First-principles data

Crystal, Symmetry, System, Functional, Remark, Result, experiment
SrCoRuO5, "C2/c, #15", -, r²SCAN, -, average volume per atom 12.8 Å³ per atom, -
Nb5GaSb2, "I4/mcm, #140", (112)-oriented surface, r²SCAN, -, WF 3.81 eV, -
MgHfIr2, "Fm-3m, #225", -, GGA-PBEsol, -, magnetization M 0.00 Bohr magnetons per atom, -
LaRhS3, "Pnma, #62", -, r2SCAN+rVV10, -, magnetization M 0.00 Bohr magnetons per atom, -
HfTiCN, "R3m, #160", -, r2SCAN+rVV10, -, modulus of rigidity 200 GPa; Young's modulus 480 GPa, -
Ag8Mg3Ga4MoF28, "Pm, #6", -, HSE, -, calculated bandgap 0.99 eV, -
Er2Mg3Ru, "P4/mmm, #123", -, r2SCAN+rVV10, -, formation enthalpy -0.26 eV/atom, -
Nb4AlSb2, I4/mcm, -, r²SCAN, -, magnetization M 0.00 Bohr magnetons per atom, -
Ba2ZnSi2O7, "C2/c, #15", -, r2SCAN+rVV10, -, B_0 88 GPa, -
Ca3Zn2Sn3, "Cmcm, #63", (010)-oriented surface, r²SCAN, -, WF 3.24 eV, -
Sr2Bi2S5, P-3m1, -, r²SCAN, -, formation enthalpy -1.29 eV/atom, -
9R-BaMnO3, -, -, r2SCAN+U, -, mass per unit volume 6.15 g/cm3; energy above the lowest-energy combination of other phases -27 meV per atom, "BaMnO3 (β, hexagonal, P63/mmc): density 6.07 g/cm³ (pycnometry)"
La2Cu3In5, "Ibam, #72", -, r²SCAN, -, average volume per atom 22.7 Å³ per atom, -
CrB-type NbB, Cmcm, (010) surface, r²SCAN, "on (010), next to Nb", r2SCAN activation energy for dissociation of adsorbed NH3 0.50 eV; r2SCAN energy of NH3 fragments coadsorbed on neighboring sites -2.63 eV; TS energy for NH3 bond scission calculated with the r2SCAN meta-GGA -0.658 eV, -
Gd11BiAl20O48, "F222, #22", -, HSE, -, calculated bandgap 5.09 eV, -
Mn2CrSbO6, "P21/c, #14", -, r2SCAN+U, -, B_0 194 GPa, -
Zn4Fe4Rh3TiO16, "P-1, #2", -, r2SCAN+U, -, modulus of rigidity 60 GPa; Young's modulus 164 GPa, -
La2ZnO4, "Cmce, #64", -, HSEsol, -, calculated bandgap 3.16 eV, -
K3BiAs6Se12, "P-3, #147", -, r²SCAN, -, average volume per atom 30.1 Å³ per atom, -
Ca7Pb3O2, "Cmmm, #65", (010)-oriented surface, r²SCAN, -, H adsorption energy (r2SCAN) -0.05 eV, -
K3In2Te4, "P1, #1", -, r2SCANh, -, calculated minimum vertical gap between the valence and conduction bands 2.11 eV; calculated band gap in the presence of spin-orbit coupling 1.91 eV; mass per unit volume 3.81 g/cm3; energy above the lowest-energy combination of other phases 46 meV per atom, -
Ta2SiC, "P63/mmc, #194", -, r²SCAN, -, formation enthalpy -0.56 eV/atom, -
Bi25O38, "P1, #1", -, r²SCAN, -, mass per unit volume 8.81 g/cm3; energy above the lowest-energy combination of other phases 29 meV per atom; energy of cohesion 3.87 eV/atom, -
NiBeP, "F-43m, #216", -, r²SCAN, -, mass per unit volume 4.87 g/cm3; energy above the lowest-energy combination of other phases 8 meV per atom; energy of cohesion 4.39 eV/atom; electronic density of states at the Fermi level N(E_F) 0.32 per eV per atom, -